Q: What does PBEsol give for Pd9MnTa2 (I4/mmm, #139) (-2.4% uniaxial strain along [100]) (remark: not the ground state)?
A: The near-Fermi-level density of states (DOS, window half-width ≈ 0.4 eV) is 0.501 states/eV per atom, the degree of spin polarisation around EF is 5.46 %, the maximum spin magnetic moment on a single atom is 4.164 μ_B, the E_strained − E_unstrained is 8.049 meV/atom and the σ (uniaxial, tension positive) is -7.532 GPa.

Q: What does AM05 give for CrMoRu2N4 (P-6m2, #187)?
A: The near-Fermi-level density of states (DOS, window half-width ≈ 0.2 eV) is 0.789 states/eV per atom.

Q: What does r²SCAN give for Zr7Ti (Immm, #71)?
A: The E_f is 0.06 eV atom⁻¹.

Q: What does PBEsol give for SnGeTe2 (P4/mmm, #123)?
A: The elastic stiffness coefficient c44 is 20.82 GPa, the ν (Hill average) is 0.216, the aggregate compressional wave velocity VP is 3.925 km s⁻¹, the transverse acoustic velocity vT in polycrystalline form is 2.362 km s⁻¹ and the Debye temperature from elastic constants is 254.9 K.

Task: estimate the PBEsol result for distorted-rutile niobium dioxide (I4_1/a, #88).
Answer: lowest zone-center optical phonon frequency (negative if imaginary) 66.48 cm⁻¹

Task: estimate the PBEsol+DMFT result for NiMnSrGe2 (F222, #22) (F222 order).
Answer: computed VBM–CBM gap 0.00 eV

Task: estimate the HSE06 result for SnSr2Te5 (Cm, #8).
Answer: near-Fermi-level density of states (DOS, window half-width ≈ 0.2 eV) 0.076 states/eV per atom

Task: estimate the PBEsol result for P3Cl14Br (I4/m, #87) (-1% uniaxial strain along [110]).
Answer: effective mass of electrons 0.56 m₀

Q: What does rVV10 give for C12H10Cl2HgN2O4 (P-1, #2) (at 2 GPa) (remark: doubtful)?
A: The harmonic mean of the directional hole effective masses is 1.946 m₀.

Q: What does SevenNet-0+D3(BJ) (machine-learned potential) give for Mg4Ba4AsP3O2 (Amm2, #38) (-4.5% biaxial strain in the (010) plane)?
A: The E_strained − E_unstrained is 22.11 meV/atom and the average of the two in-plane principal stresses (tension taken as positive) is -3.998 GPa.

Q: What does r²SCAN+D3(BJ) give for Zn4Se3 (R-3m, #166)?
A: The computed VBM–CBM gap is 0.00 eV.

Q: What does LAK give for Li5NBr2 (Immm, #71)?
A: The E_f is -1.17 eV atom⁻¹.

Q: What does HSE06 give for InNaAs (C2/m, #12) (remark: doubtful: it includes the strain energy of another functional's geometry)?
A: The E_f is -0.44 eV atom⁻¹.

Q: What does rev-vdW-DF2 give for oxygen (O) (R-3m, #166) (at 1.5 GPa)?
A: The effective mass of electrons is 2.65 m₀.

Q: What does rev-vdW-DF2 give for P2Se3 (P-3m1)?
A: The bulk modulus K is 42 GPa.

Q: What does B1WC give for C12H18Cd2Cl4N6Te2 (P-1, #2)?
A: The computed Eg (direct) is 2.935 eV.